Relaxed structures from a DFT study of interstitial H in Al2O3 (C2/m)

They can include metastable forms and reference structures, such as a clean host or a free molecule. Learned potentials proposed many of the starting structures, and made any amorphous part.

A periodic cell (Al76HO114, charge -1), relaxed in HSE06:
191
Lattice="1.3533 11.64 -5.4554 -10.4556 5.82 -5.4297 3.1978 7.275 10.8979" pbc="T T T"
Al -8.435 14.551 -9.274
Al -8.425 17.46 -9.276
O -8.037 11.645 -7.574
O -8.044 14.551 -7.566
O -8.041 17.465 -7.564
Al -5.209 13.124 -7.057
Al -5.21 16.072 -7.054
O -4.279 11.659 -6.778
O -4.286 14.588 -6.768
Al -8.337 10.188 -6.431
Al -8.345 13.093 -6.43
Al -2.444 14.565 -6.439
Al -8.345 16.009 -6.425
O -6.509 10.188 -5.846
O -0.606 11.641 -5.825
O -6.504 13.103 -5.814
O -6.511 16.003 -5.806
O -6.543 18.865 -5.735
O -8.501 8.73 -5.057
O -2.588 10.188 -5.08
O -8.495 11.651 -5.082
O -2.585 13.107 -5.08
O -8.499 14.548 -5.067
O -2.595 16.007 -5.075
Al -6.639 5.806 -4.463
Al -0.756 10.187 -4.455
Al -6.636 11.657 -4.466
Al -0.754 13.096 -4.46
Al -6.657 8.731 -4.44
Al -6.659 14.556 -4.445
Al -6.667 17.469 -4.44
Al -6.683 20.366 -4.431
O 1.083 13.081 -4.158
O -4.8 8.73 -4.126
O 1.088 10.187 -4.133
O -4.789 11.652 -4.144
O -4.814 14.55 -4.12
O -4.82 17.457 -4.106
Al -3.883 7.27 -3.82
Al -3.88 10.189 -3.82
Al -3.873 13.1 -3.827
Al -3.886 16.007 -3.828
O -6.904 7.221 -3.381
O -6.905 10.241 -3.382
O -6.963 4.362 -3.311
O -1.055 8.73 -3.32
O -1.064 11.643 -3.326
O -6.961 13.1 -3.315
O -1.047 14.552 -3.318
O -6.969 16.002 -3.305
O -6.991 18.911 -3.277
O -6.992 21.821 -3.278
O -3.493 4.377 -2.116
O -3.405 7.262 -2.133
O -3.404 10.197 -2.132
O -3.493 13.08 -2.117
O -3.489 15.994 -2.12
O -3.49 18.911 -2.13
H -7.57 8.73 -1.904
Al -0.674 5.815 -1.607
Al -6.633 7.438 -1.623
Al -0.656 8.725 -1.614
Al -6.633 10.022 -1.624
Al -0.694 11.627 -1.61
Al -6.564 13.028 -1.603
Al -0.642 14.548 -1.607
Al -6.565 15.976 -1.6
Al -0.675 17.471 -1.603
Al -6.566 18.903 -1.587
Al -6.569 21.818 -1.587
O 0.272 4.364 -1.331
O -5.66 5.907 -1.319
O 0.268 7.268 -1.325
O -5.453 8.73 -1.255
O 0.264 10.183 -1.325
O -5.662 11.552 -1.322
O 0.236 13.067 -1.29
O -5.641 14.512 -1.312
O 0.24 16.027 -1.281
O -5.637 17.441 -1.305
O -5.634 20.362 -1.299
Al -3.819 5.848 -0.988
Al -3.712 8.729 -0.994
Al -3.824 11.611 -0.986
Al 2.088 13.088 -0.978
Al -3.797 14.534 -0.986
Al -3.797 17.455 -0.992
Al -3.792 20.368 -0.995
O -1.956 2.913 -0.368
O -1.955 5.812 -0.354
O -7.865 13.096 -0.353
O -1.96 14.548 -0.368
O -1.971 17.468 -0.362
O -1.931 8.727 -0.349
O -7.897 10.232 -0.28
O -1.965 11.641 -0.347
O -3.912 7.258 0.398
O -3.916 10.198 0.4
O 1.936 11.619 0.372
O -3.954 13.091 0.376
O 1.938 14.549 0.387
O -3.95 16.001 0.375
O -3.95 18.917 0.374
O -3.945 21.825 0.375
Al -2.111 4.373 0.995
Al -2.104 7.267 1.013
Al -2.112 10.194 1.015
Al -8.022 11.625 1.015
Al -2.115 13.092 0.992
Al -2.117 16.003 0.993
Al -2.12 18.918 0.999
O -0.269 4.379 1.302
O -0.262 7.272 1.33
O -6.186 8.727 1.346
O -0.272 10.183 1.335
O -6.176 11.64 1.347
O -0.277 13.098 1.343
O -6.175 14.549 1.335
O -0.281 16.007 1.341
O -6.172 17.459 1.332
O -0.279 18.92 1.327
O -6.174 20.372 1.335
Al 0.636 2.91 1.606
Al 0.681 5.819 1.61
Al -5.238 7.276 1.607
Al 0.668 8.73 1.614
Al -5.242 10.181 1.609
Al 0.657 11.641 1.62
Al -5.243 13.092 1.623
Al 0.655 14.553 1.63
Al -5.24 16.003 1.624
Al 0.654 17.464 1.618
Al -5.242 18.916 1.622
O -2.415 5.816 2.147
O -2.411 8.73 2.145
O -2.414 11.648 2.149
O -2.424 14.551 2.128
O -2.424 17.462 2.129
O -2.422 20.375 2.136
O 0.846 2.908 3.334
O 1.06 5.812 3.323
O 1.063 8.729 3.322
O -4.843 10.182 3.325
O 1.063 11.64 3.327
O -4.841 13.091 3.327
O 1.064 14.554 3.332
O -4.85 16.005 3.329
O 1.062 17.467 3.322
O 1.062 20.38 3.32
Al -2.016 8.737 3.85
Al -2.009 11.648 3.849
Al -2.013 14.559 3.832
Al -2.012 17.472 3.833
O -1.086 7.282 4.138
O -1.08 10.19 4.14
O -6.99 11.636 4.149
O -1.077 13.104 4.131
O -6.986 14.547 4.139
O -1.078 16.014 4.124
Al 0.739 4.367 4.479
Al 0.76 7.27 4.46
Al 0.763 10.183 4.459
Al -5.147 11.639 4.463
Al 0.761 13.098 4.463
Al -5.139 14.547 4.469
Al 0.759 16.011 4.464
Al 0.758 18.922 4.458
O -3.314 8.731 5.091
O 2.597 10.179 5.078
O -3.307 11.635 5.087
O 2.595 13.091 5.086
O -3.311 14.552 5.053
O 2.594 16.006 5.086
O 0.582 5.84 5.828
O 0.605 8.731 5.821
O 0.614 11.632 5.822
O -5.298 13.085 5.819
O 0.611 14.549 5.824
Al 2.442 8.72 6.435
Al 2.444 11.635 6.442
Al 2.437 14.548 6.448
Al -3.465 10.187 6.46
O -1.619 10.183 6.778
O -1.594 13.081 6.757
Al -0.687 8.728 7.068
Al -0.675 11.633 7.072
O 2.13 7.273 7.579
O 2.132 10.18 7.577
O 2.14 13.088 7.579
Al 2.535 7.271 9.284
Al 2.537 10.183 9.284

A periodic cell (Al76HO114, charge +1), relaxed in HSE06:
191
Lattice="1.3533 11.64 -5.4554 -10.4556 5.82 -5.4297 3.1978 7.275 10.8979" pbc="T T T"
Al -8.433 14.559 -9.274
Al -8.43 17.465 -9.274
O -8.012 11.609 -7.596
O -8.024 14.542 -7.569
O -8.029 17.458 -7.567
Al -5.216 13.109 -7.058
Al -5.218 16.013 -7.05
O -4.251 11.669 -6.759
O -4.281 14.557 -6.768
Al -8.366 10.188 -6.412
Al -8.336 13.093 -6.434
Al -2.438 14.557 -6.441
Al -8.34 16.004 -6.431
O -6.505 10.187 -5.788
O -0.592 11.645 -5.82
O -6.507 13.084 -5.811
O -6.509 16.003 -5.802
O -6.512 18.919 -5.803
O -8.496 8.738 -5.08
O -2.591 10.189 -5.081
O -8.498 11.636 -5.077
O -2.585 13.096 -5.08
O -8.494 14.543 -5.07
O -2.594 16.005 -5.075
Al -0.751 10.188 -4.45
Al -0.753 13.098 -4.455
Al -6.664 5.828 -4.441
Al -6.665 8.732 -4.425
Al -6.666 11.646 -4.425
Al -6.663 14.554 -4.442
Al -6.664 17.461 -4.441
Al -6.665 20.369 -4.44
O -4.817 8.741 -4.123
O 1.09 10.191 -4.133
O -4.816 11.63 -4.124
O 1.089 13.097 -4.138
O -4.819 14.548 -4.115
O -4.82 17.458 -4.107
Al -3.886 7.278 -3.83
Al -3.866 10.185 -3.812
Al -3.882 13.091 -3.838
Al -3.883 16.004 -3.823
O -6.976 4.375 -3.303
O -6.974 7.281 -3.305
O -1.073 8.734 -3.318
O -6.981 10.188 -3.299
O -1.065 11.641 -3.32
O -6.973 13.098 -3.304
O -1.066 14.551 -3.323
O -6.976 16.004 -3.306
O -6.976 18.914 -3.306
O -6.972 21.824 -3.302
O -3.485 4.369 -2.123
O -3.486 7.276 -2.122
O -3.475 10.184 -2.112
O -3.485 13.088 -2.129
O -3.485 16.007 -2.106
O -3.484 18.91 -2.104
Al -0.677 5.819 -1.611
Al -6.572 7.28 -1.594
Al -0.662 8.724 -1.611
Al -6.572 10.187 -1.592
Al -0.663 11.632 -1.612
Al -6.575 13.096 -1.594
Al -0.653 14.54 -1.625
Al -6.584 16.006 -1.6
Al -0.672 17.456 -1.603
Al -6.581 18.915 -1.6
Al -6.563 21.828 -1.598
O 0.265 4.365 -1.332
O -5.637 5.826 -1.307
O 0.28 7.265 -1.335
O -5.634 8.734 -1.309
O 0.274 10.178 -1.326
O -5.635 11.643 -1.31
O 0.272 13.087 -1.324
O -5.639 14.555 -1.304
O 0.259 16.002 -1.306
O -5.643 17.459 -1.301
O -5.635 20.365 -1.303
Al -3.797 5.823 -0.984
Al -3.792 8.726 -0.981
Al -3.793 11.635 -0.986
Al 2.114 13.091 -1
Al -3.803 14.532 -1.003
Al -3.811 17.458 -0.977
Al -3.801 20.386 -1.001
O -1.958 2.912 -0.364
O -1.961 5.82 -0.358
O -1.955 8.725 -0.363
O -1.956 11.64 -0.362
O -7.872 13.091 -0.351
O -1.958 14.545 -0.38
O -7.866 10.185 -0.346
O -1.956 17.458 -0.309
O -3.947 7.274 0.381
O -3.944 10.185 0.376
O 1.959 11.64 0.361
O -3.943 13.1 0.373
O 1.951 14.557 0.366
O -3.94 16.022 0.414
O -3.94 18.895 0.415
O -3.942 21.821 0.375
Al -2.089 15.922 0.926
Al -2.092 18.995 0.928
Al -2.114 4.367 1
Al -2.113 7.271 1
Al -2.109 10.177 0.996
Al -8.016 11.636 1.014
Al -2.111 13.068 1.001
O -0.269 4.366 1.32
O -0.27 7.275 1.321
O -6.173 8.725 1.345
O -0.269 10.185 1.322
O -6.174 11.635 1.335
O -0.271 13.097 1.322
O -6.194 14.527 1.329
O -6.198 17.459 1.322
O -6.189 20.391 1.331
O -0.294 16.02 1.352
O -0.297 18.899 1.353
Al 0.666 2.912 1.609
Al 0.663 5.821 1.61
Al -5.236 7.271 1.634
Al 0.667 8.73 1.607
Al -5.237 10.181 1.621
Al 0.668 11.64 1.609
Al -5.237 13.086 1.62
Al 0.663 14.552 1.615
Al -5.298 15.987 1.603
Al 0.682 17.46 1.616
Al -5.296 18.931 1.607
O -2.425 5.818 2.146
O -2.423 8.726 2.132
O -2.424 11.632 2.138
O -2.41 14.548 2.126
O -2.411 20.372 2.128
O -2.476 17.459 2.257
H -3.432 17.446 2.409
O 1.061 2.91 3.318
O 1.057 5.817 3.319
O 1.056 8.725 3.318
O -4.835 10.19 3.329
O 1.066 11.639 3.318
O -4.826 13.106 3.325
O 1.074 14.549 3.318
O -4.812 16.04 3.298
O 1.066 17.462 3.325
O 1.074 20.376 3.316
Al -2.01 8.732 3.829
Al -2.02 11.637 3.844
Al -2.017 14.541 3.838
Al -1.919 17.463 4.026
O -1.097 7.271 4.149
O -1.086 10.184 4.133
O -6.979 11.643 4.144
O -1.084 13.092 4.128
O -6.974 14.561 4.13
O -1.055 15.982 4.139
Al 0.758 4.362 4.456
Al 0.754 7.271 4.453
Al 0.753 10.183 4.45
Al -5.141 11.65 4.464
Al 0.758 13.092 4.452
Al -5.136 14.557 4.461
Al 0.79 15.997 4.46
Al 0.793 18.929 4.461
O -3.312 8.732 5.078
O 2.58 10.178 5.078
O -3.312 11.643 5.093
O 2.586 13.096 5.08
O -3.309 14.565 5.084
O 2.599 16.009 5.08
O 0.601 5.817 5.819
O 0.589 8.719 5.821
O 0.596 11.639 5.817
O -5.294 13.103 5.826
O 0.606 14.552 5.82
Al 2.417 8.719 6.44
Al 2.415 11.638 6.438
Al 2.425 14.554 6.446
Al -3.468 10.212 6.459
O -1.63 10.185 6.778
O -1.626 13.1 6.776
Al -0.697 8.729 7.072
Al -0.694 11.643 7.069
O 2.122 7.268 7.582
O 2.126 10.18 7.575
O 2.127 13.096 7.578
Al 2.546 7.28 9.284
Al 2.522 10.185 9.283

A periodic cell (Al76HO114, charge +1), relaxed in HSE06:
191
Lattice="1.3533 11.64 -5.4554 -10.4556 5.82 -5.4297 3.1978 7.275 10.8979" pbc="T T T"
Al -8.435 17.446 -9.267
O -8.03 11.634 -7.565
O -8.028 14.54 -7.567
O -8.042 17.458 -7.555
Al -5.221 13.09 -7.051
Al -5.218 15.996 -7.051
O -4.284 11.638 -6.757
O -4.285 14.544 -6.763
Al -8.338 10.183 -6.445
Al -8.34 13.087 -6.429
Al -2.444 14.547 -6.445
Al -8.338 15.978 -6.431
O -6.508 10.177 -5.79
O -0.61 11.639 -5.815
O -6.512 13.087 -5.798
O -6.511 16.009 -5.802
O -6.513 18.935 -5.842
O -8.499 8.728 -5.082
O -2.59 10.183 -5.076
O -8.497 11.625 -5.056
O -2.603 13.091 -5.075
O -8.494 14.547 -5.065
O -2.596 16.001 -5.077
Al -6.638 8.728 -4.457
Al -0.757 10.179 -4.455
Al -0.79 13.081 -4.458
Al -6.642 20.372 -4.451
Al -6.668 5.822 -4.436
Al -6.67 11.633 -4.433
Al -6.665 14.54 -4.436
Al -6.652 17.444 -4.426
O -4.814 8.73 -4.108
O 1.086 10.178 -4.128
O -4.832 11.629 -4.102
O 1.056 13.066 -4.137
O -4.827 14.547 -4.116
O -4.818 17.465 -4.124
Al -3.872 7.276 -3.829
Al -3.873 10.185 -3.825
Al -3.896 13.09 -3.826
Al -3.89 16.002 -3.83
O -6.98 4.373 -3.3
O -6.992 7.306 -3.273
O -1.063 8.726 -3.317
O -6.993 10.151 -3.27
O -1.072 11.634 -3.314
O -6.98 13.085 -3.297
O -1.063 14.548 -3.322
O -6.971 16 -3.301
O -6.969 18.92 -3.323
O -6.968 21.823 -3.321
H -8.374 8.739 -2.381
O -9.33 8.73 -2.229
O -3.475 4.361 -2.122
O -3.478 7.275 -2.12
O -3.476 10.19 -2.117
O -3.473 13.102 -2.124
O -3.481 16.006 -2.125
O -3.477 18.916 -2.121
Al -0.662 5.817 -1.61
Al -6.51 7.259 -1.578
Al -0.657 8.727 -1.611
Al -6.508 10.204 -1.576
Al -0.653 11.641 -1.614
Al -6.569 13.104 -1.592
Al -0.679 14.55 -1.614
Al -6.569 16.009 -1.592
Al -0.66 17.458 -1.612
Al -6.57 18.919 -1.606
Al -6.57 21.826 -1.604
O 0.299 13.111 -1.35
O 0.268 4.354 -1.317
O -5.617 5.799 -1.303
O 0.276 7.27 -1.318
O -5.608 8.731 -1.294
O 0.279 10.185 -1.32
O -5.613 11.663 -1.3
O -5.633 14.555 -1.307
O 0.297 15.99 -1.35
O -5.633 17.465 -1.317
O -5.633 20.372 -1.32
Al -3.776 5.816 -0.988
Al -3.765 8.732 -0.98
Al -3.768 11.651 -0.983
Al -3.79 14.554 -0.986
Al -3.788 17.461 -0.988
Al -3.789 20.369 -0.986
Al 2.094 13.014 -0.926
O -1.958 2.906 -0.359
O -1.957 5.818 -0.362
O -1.947 8.731 -0.36
O -7.866 10.168 -0.385
O -1.94 11.651 -0.363
O -1.951 14.553 -0.362
O -1.948 17.453 -0.364
O -7.863 13.09 -0.345
O 1.959 14.552 0.311
O -3.937 7.274 0.378
O -3.931 10.192 0.38
O 1.962 11.638 0.38
O -3.935 13.099 0.379
O -3.94 16.005 0.375
O -3.941 18.911 0.375
O -3.944 21.827 0.375
Al -2.14 4.373 0.997
Al -2.108 7.278 1.006
Al -2.104 10.187 1.008
Al -8.003 11.658 1.032
Al -2.105 13.099 1.005
Al -2.109 16.008 1.002
Al -2.111 18.919 1.002
O -0.296 4.389 1.319
O -0.266 7.278 1.33
O -6.163 8.731 1.329
O -0.264 10.186 1.325
O -6.167 11.636 1.332
O -0.253 13.099 1.308
O -6.171 14.547 1.338
O -0.256 16.008 1.308
O -6.172 17.456 1.337
O -0.269 18.923 1.326
O -6.169 20.364 1.335
Al 0.569 2.907 1.432
Al 0.667 5.829 1.62
Al -5.225 7.275 1.629
Al 0.669 8.733 1.614
Al -5.223 10.184 1.628
Al 0.66 11.638 1.629
Al -5.231 13.094 1.622
Al 0.674 14.554 1.606
Al -5.234 16.003 1.62
Al 0.656 17.47 1.628
Al -5.234 18.91 1.622
Al -5.235 21.817 1.622
O -2.424 5.821 2.14
O -2.416 8.731 2.14
O -2.407 11.645 2.14
O -2.408 14.553 2.139
O -2.412 17.46 2.139
O -2.424 20.372 2.14
O 1.059 5.822 3.332
O 1.074 8.738 3.32
O -4.83 10.186 3.334
O 1.073 11.644 3.326
O -4.833 13.093 3.332
O 1.075 14.552 3.311
O -4.825 16.002 3.327
O 1.068 17.46 3.325
O 1.068 20.369 3.322
Al -2.019 8.73 3.849
Al -2.014 14.549 3.848
Al -2.017 17.458 3.848
Al -2.018 11.64 3.851
O -1.079 7.273 4.136
O -1.082 10.185 4.136
O -6.987 11.642 4.143
O -1.08 13.095 4.137
O -1.081 16.004 4.138
O -6.99 14.56 4.153
Al 0.738 4.448 4.532
Al 0.76 7.302 4.456
Al 0.759 10.193 4.462
Al -5.144 11.636 4.47
Al 0.762 13.099 4.458
Al -5.14 14.544 4.453
Al 0.763 16.003 4.458
Al 0.755 18.912 4.458
O -3.31 8.73 5.096
O 2.593 10.186 5.082
O -3.312 11.647 5.098
O 2.596 13.096 5.077
O -3.309 14.554 5.106
O 2.596 16.005 5.077
O 0.607 5.825 5.837
O 0.606 8.73 5.819
O 0.604 11.646 5.821
O -5.299 13.106 5.839
O 0.61 14.55 5.816
Al 2.442 8.736 6.444
Al 2.441 11.644 6.439
Al 2.446 14.547 6.442
Al -3.466 10.187 6.459
O -1.625 10.192 6.784
O -1.63 13.106 6.793
Al -0.687 8.738 7.07
Al -0.688 11.647 7.069
O 2.135 7.282 7.587
O 2.124 10.186 7.57
O 2.135 13.094 7.58
Al 2.532 7.279 9.296
Al 2.516 10.185 9.27
